Crystal & Space group & System & Functional & net Bader charge of nickel [e] & Magnetic moment on the Ni atom [μB] & Defect relaxation volume [Å³] & Shortest Ni-Al interatomic distance [Å] & Shortest Ni-Os interatomic distance [Å] \\
\hline
OsAl intermetallic & Pm3̄m & Ni on the Os site (Ni_Os) & r²SCAN & -0.92 & 0 & -2.4 & 2.59 & 2.99 \\